Calculated properties

Q: What does WC give for Hf3Al2B4 [#155] (+1.6% [1-100] uniaxial strain)?
A: The electronic density of states near the Fermi level (within about 0.2 eV) is 0.131 states/eV per atom.

Q: What does r2SCAN+rVV10 give for Sc3Ru2Cu [#65]?
A: The electronic density of states near the Fermi level (within about 0.2 eV) is 0.401 states/eV per atom.

Q: What does DFT-LDA give for W2Mo2Ir3Pt [#35]?
A: The electronic density of states near the Fermi level (within about 0.2 eV) is 0.527 states/eV per atom.

Q: What does DFT (PBEsol) give for ZrSiSb2 [#38] (remark: doubtful)?
A: The electronic density of states near the Fermi level (within about 0.2 eV) is 0.118 states/eV per atom and the Drude plasma energy ħω_p averaged over directions is 2.320 eV.

Q: What does N12 give for WCu3 [#221] (lattice parameters set to WRu3 values)?
A: The electronic density of states near the Fermi level (within about 0.2 eV) is 1.762 states/eV per atom, the average Fermi velocity is 1.922 10⁵ m/s and the highest spin moment of any atom is 0.000 μB.

Task: estimate the hybrid DFT (HSE06) result for Ba2Sr2Cu [P4/mmm].
Answer: electronic density of states near the Fermi level (within about 0.2 eV) 0.909 states/eV per atom

Task: estimate the optB88-vdW result for TaNbC [#69].
Answer: electronic density of states near the Fermi level (within about 0.2 eV) 0.487 states/eV per atom

Q: What does WC give for Ta2NbIr [#131]?
A: The electronic density of states near the Fermi level (within about 0.2 eV) is 0.522 states/eV per atom.

Task: estimate the DFT (r2SCAN) result for Ru2SiGe3 [P3m1].
Answer: electronic density of states near the Fermi level (within about 0.2 eV) 0.438 states/eV per atom, Drude plasma energy ħω_p averaged over directions 3.100 eV, ab-plane unscreened plasma frequency 3.285 eV, c-axis unscreened plasma energy 2.692 eV, ρ_0λ averaged over transport directions 20.84 10⁻¹⁶ Ω m² and basal-plane ρλ 19.05 10⁻¹⁶ Ω m²

Task: estimate the DFT (r2SCAN) result for RhPt2NiAl4 [#65].
Answer: electronic density of states near the Fermi level (within about 0.2 eV) 0.389 states/eV per atom

Q: What does hybrid DFT (HSE06) give for NiAs-type TiSe ((11-20) biaxial strain, ε = +1%)?
A: The electronic density of states near the Fermi level (within about 0.2 eV) is 0.319 states/eV per atom, the E_strained − E_unstrained is 1.685 meV atom⁻¹ and the direction-averaged in-plane stress σ_ip (positive for tension) is 2.152 GPa.

Task: estimate the rSCAN result for Ta2AuSi [#123].
Answer: electronic density of states near the Fermi level (within about 0.2 eV) 0.474 states/eV per atom and average Fermi velocity 4.746 10⁵ m/s

Q: What does HISS give for Hf2CoP [#38]?
A: The electronic density of states near the Fermi level (within about 0.2 eV) is 0.608 states/eV per atom and the average Fermi velocity is 3.511 10⁵ m/s.

Q: What does OFR2 give for WMoSi2C4 [#156] (-1% [0001] uniaxial strain)?
A: The electronic density of states near the Fermi level (within about 0.2 eV) is 0.389 states/eV per atom, the E_strained − E_unstrained is 1.548 meV atom⁻¹ and the uniaxial stress (+ tensile, − compressive) is -4.077 GPa.

Q: What does r2SCAN+rVV10 give for NbZn [#11] (lattice parameters set to MoZn values)?
A: The electronic density of states near the Fermi level (within about 0.2 eV) is 0.582 states/eV per atom.

Q: What does r2SCAN+SOC give for Ca2Pt3Zn [#166]?
A: The electronic density of states near the Fermi level (within about 0.2 eV) is 0.293 states/eV per atom.

Task: estimate the hybrid DFT (HSE06) result for Ti2ZnN [P63/mmc] (+2% biaxial strain in the (0001) plane, other dimensions held).
Answer: electronic density of states near the Fermi level (within about 0.2 eV) 0.328 states/eV per atom, E_strained − E_unstrained 13.44 meV atom⁻¹ and direction-averaged in-plane stress σ_ip (positive for tension) 7.913 GPa

Q: What does BEEF-vdW give for Pt3Rh [#221]?
A: The electronic density of states near the Fermi level (within about 0.2 eV) is 1.960 states/eV per atom, the Drude plasma energy ħω_p averaged over directions is 7.683 eV and the ρ_0λ averaged over transport directions is 3.738 10⁻¹⁶ Ω m².

Task: estimate the HISS result for hcp Al [P63/mmc].
Answer: electronic density of states near the Fermi level (within about 0.2 eV) 0.350 states/eV per atom and average Fermi velocity 17.09 10⁵ m/s

Task: estimate the MS-PBEl result for VNb2Mn3 [#123].
Answer: electronic density of states near the Fermi level (within about 0.2 eV) 0.336 states/eV per atom

Q: What does SG4 give for Ta4NiCo [#97]?
A: The electronic density of states near the Fermi level (within about 0.2 eV) is 0.937 states/eV per atom.

Task: estimate the hybrid DFT (HSE06) result for BaZn2Ni [#160].
Answer: electronic density of states near the Fermi level (within about 0.2 eV) 0.546 states/eV per atom and average Fermi velocity 5.439 10⁵ m/s

Task: estimate the WC result for SnSiGe2 [#42].
Answer: electronic density of states near the Fermi level (within about 0.2 eV) 0.047 states/eV per atom

Q: What does rev-vdW-DF2 give for Nb3Cu [#65] (lattice parameters set to Nb3Pd values)?
A: The electronic density of states near the Fermi level (within about 0.2 eV) is 0.865 states/eV per atom and the average Fermi velocity is 4.115 10⁵ m/s.